With PBEsol, we obtain for rhombohedral SrTeSO₆ (space group R3) (remark: doubtful: it includes the strain energy of another functional's geometry) an energy of mixing from SrS2O6 and SrTe2O6 in the R3 structure of 226.4 meV/atom.